Computed values

| crystal | symmetry | experiment | functional | result |
|---|---|---|---|---|
| rhombohedral Zr₂MoTc₃ | R3̄m | - | DFT-PBEsol | mass per unit volume 9.35 g/cm3; DOS at the Fermi level 1.01 per eV per atom |
| rhombohedral ordered Hg₀.₅Zn₀.₅Te | R3m | - | r²SCAN+rVV10 | mass per unit volume 6.91 g/cm3; E_compound − E_competing phases 21 meV atom⁻¹; cohesive energy 2.18 eV atom⁻¹ |
| AgCuI2 | F-43m | - | r²SCAN+D4 | mass per unit volume 5.76 g/cm3; E_compound − E_competing phases 39 meV atom⁻¹ |
| hexagonal YMgPd₂As₂ | P6₃/mmc | - | DFT (r2SCAN) | mass per unit volume 7.22 g/cm3; E_compound − E_competing phases 60 meV atom⁻¹; cohesive energy 4.23 eV atom⁻¹; DOS at the Fermi level 0.23 per eV per atom |
| orthorhombic TlI | Cmcm | density = 7.1 g/cm³ (298 K), cohesive energy = 2.1 eV per atom | r²SCAN+rVV10 | mass per unit volume 7.20 g/cm3; E_compound − E_competing phases -172 meV atom⁻¹; cohesive energy 2.63 eV atom⁻¹ |
| tetragonal LiSrN | P4₂/mmc | - | r²SCAN+rVV10 | mass per unit volume 3.37 g/cm3; E_compound − E_competing phases -16 meV atom⁻¹; cohesive energy 3.43 eV atom⁻¹ |
| AuSiP | Cc | - | r²SCAN+D4 | mass per unit volume 7.59 g/cm3 |
| rhombohedral ordered Ta₀.₅Nb₀.₅C | R3m | - | DFT (r2SCAN) | mass per unit volume 10.86 g/cm3; cohesive energy 8.02 eV atom⁻¹; DOS at the Fermi level 0.065 per eV per atom |